First-principles data

compound  system  theory  vacuum work function [eV]
LaPdGe2  (001) film, about 9 Å thick  r2SCAN-L  3.78